Within PBEsol ΔSCF on r2SCAN geometries, a nearest-neighbor Al_{In}–Si_{In} pair in bixbyite In₂O₃ (space group Ia3̄) (charge +1, on the In site with 6 O at 2.18 Å and the In site with 6 O at 2.13 to 2.23 Å, atom: Al with 5 O at 1.84 to 1.96 Å, part of the defect) (remark: such values missed their lab check, which had only other elements) is found to have an Al 2p XPS chemical shift vs. Al on the In site (q = 0) of 0.15 eV.